Calculated properties

r2SCAN+U predicts that Mn₂Na₂Cl₃F₃ (space group R32, no. 155) has a Mn quadrupolar coupling constant CQ (absolute value) of 2.60 MHz, a highest-frequency Mn NQR line of 0.780 MHz, an EFG tensor eigenvalue Vzz for Cl of 6.48 ×10²¹ V/m², an EFG asymmetry parameter η at the Cl site of 0.18, a Cl quadrupolar coupling constant CQ (absolute value) of 12.8 MHz and a highest-frequency Cl NQR line of 6.43 MHz.
r²SCAN gives ZrNi5Al2 (space group I4/mmm) an Al quadrupolar coupling constant CQ (absolute value) of 0.352 MHz and a highest-frequency Al NQR line of 0.106 MHz.
r²SCAN gives GaNi₄Ca₂Ge₃ (space group P4̄m2, no. 115) a Ga quadrupolar coupling constant CQ (absolute value) of 17.0 MHz and a highest-frequency Ga NQR line of 8.50 MHz.
r2SCAN+rVV10 gives Cs2CeS2Br2 (space group I4/mmm) a S quadrupolar coupling constant CQ (absolute value) of 1.02 MHz, a highest-frequency S NQR line of 0.523 MHz, an EFG tensor eigenvalue Vzz for Br of 6.34 ×10²¹ V/m², an EFG asymmetry parameter η at the Br site of 0.00, a Br quadrupolar coupling constant CQ (absolute value) of 47.3 MHz and a highest-frequency Br NQR line of 23.7 MHz.
r²SCAN gives BaPd6As2 (space group P4/mmm) an As quadrupolar coupling constant CQ (absolute value) of 10.1 MHz and a highest-frequency As NQR line of 5.05 MHz.
r2SCAN+rVV10 predicts that TbKS₂ (space group R3̄m, no. 166) has a S quadrupolar coupling constant CQ (absolute value) of 0.039 MHz and a highest-frequency S NQR line of 0.019 MHz.
r2SCAN+U gives LiInNpCl6 (space group P-31c) an In quadrupolar coupling constant CQ (absolute value) of 28.0 MHz, a highest-frequency In NQR line of 4.66 MHz, an EFG tensor eigenvalue Vzz for Cl of 4.75 ×10²¹ V/m², an EFG asymmetry parameter η at the Cl site of 0.83, a Cl quadrupolar coupling constant CQ (absolute value) of 9.39 MHz and a highest-frequency Cl NQR line of 5.20 MHz.
r2SCAN+U predicts that V₂HfO₆ (space group C2/m, no. 12) has a V quadrupolar coupling constant CQ (absolute value) of 10.7 MHz and a highest-frequency V NQR line of 2.29 MHz.